intermetallic Y₃Ni₂IrIn₃ (P6̄2m) by DFT-r2SCAN => 450 nm reflectance 51 %, 550 nm reflectance 50 %, 633 nm reflectance 49 %, 650 nm reflectance 49 %
intermetallic Zr₂Cu₇ (C2/m) by DFT-r2SCAN => interband imaginary permittivity ε″ at 0.5 eV 80, interband imaginary permittivity ε″ at 0.75 eV 52, interband imaginary permittivity ε″ at 1 eV 45, interband imaginary permittivity ε″ at 1.25 eV 45, interband imaginary permittivity ε″ at 1.5 eV 30, interband imaginary permittivity ε″ at 2 eV 17
Sr2In3Ge (Pmm2) by DFT-r2SCAN => DOS(EF) 0.36 per eV per atom
Y2Pt4Ga3Al (P-4m2) by DFT-r2SCAN => Vzz at the Y nucleus 4.47 ×10²¹ V/m², electric field gradient asymmetry η at the yttrium nucleus 0.17, Vzz at the Al nucleus -1.16 ×10²¹ V/m², electric field gradient asymmetry η at the aluminum nucleus 0.00, magnitude of the Al quadrupole coupling constant 4.12 MHz, highest Al NQR frequency 1.24 MHz
C₁₆H₂₄Br₄N₂Zn (P1) by r²SCAN+rVV10 => electron mass 3° off the c-axis 4.8 m₀, electron effective mass me* (11° off the b-axis) 14 m₀, electron effective mass at 7° from the normal to the bc plane 45 m₀
CmZr₂F₁₂ (C2/m) by DFT-r2SCAN => volume 13.2 Å^3/atom
Pd₈In₂Ge (palladium indium germanide) (Immm) by DFT-r2SCAN => optical absorption per unit volume of a small spherical particle in water between 400 and 700 nm 22 μm²/μm³, optical absorption per unit volume of a small spherical particle in water between 700 and 1350 nm 5.0 μm²/μm³
Sc₂Cr₄Ni₃C₃ (scandium chromium nickel carbide) (C2/c) by DFT-r2SCAN => volume 11.4 Å^3/atom
intermetallic CrMn₅Co₆ (Immm) by DFT-r2SCAN => nearest-neighbour Cr–Co distance 2.44 angstrom, nearest-neighbour Mn–Co distance 2.47 angstrom
intermetallic RhIr₄ (R3̄m) by DFT-r2SCAN => DOS(EF) 1.01 per eV per atom
ordered Hf₀.₇₅Zr₀.₂₅ (P6₃/mmc) by DFT-r2SCAN => mean Bader charge on hafnium atoms -0.16 e, mean Bader charge on zirconium atoms 0.49 e
BaLaCuSi₃ (barium lanthanum copper silicide) (Fmmm) by DFT-r2SCAN => Drude plasma frequency 2.58 eV, Fermi-surface rms average of vF 3.40 ×10⁵ m/s, product of electrical resistivity ρ and carrier mean free path λ 27.2 ×10⁻¹⁶ Ω m², lowest Drude plasma frequency 1.95 eV, ħω_p (max) 2.91 eV, resistivity–mean free path product along the best axis 21.2 ×10⁻¹⁶ Ω m²
BaMg2In4Ga (R-3m) by DFT-r2SCAN => mean Bader charge on barium atoms 1.21 e, mean Bader charge on magnesium atoms 1.31 e, mean Bader charge on indium atoms -0.89 e, mean Bader charge on gallium atoms -0.26 e
Ca₅Nb₄O₁₅ (calcium niobium oxide) (P3̄m1) by DFT-r2SCAN => effective mass of conduction electrons within the a–b plane 1.1 m₀, c-axis electron effective mass 6.3 m₀
intermetallic LaScPt₂Ga₂ (P3̄m1) by DFT-r2SCAN => Bader volume averaged over La sites 22.2 Å³, Bader volume averaged over Sc sites 10.5 Å³, Bader volume averaged over Pt sites 27.0 Å³, Bader volume averaged over Ga sites 16.5 Å³
La₃Cu₂S₆ (lanthanum copper sulfide) (I4/mmm) by DFT-r2SCAN => interband imaginary permittivity ε″ at 0.5 eV 0.00, interband imaginary permittivity ε″ at 0.75 eV 0.00, interband imaginary permittivity ε″ at 1 eV 0.00, interband imaginary permittivity ε″ at 1.25 eV 0.63, interband imaginary permittivity ε″ at 1.5 eV 0.53, interband imaginary permittivity ε″ at 2 eV 1.4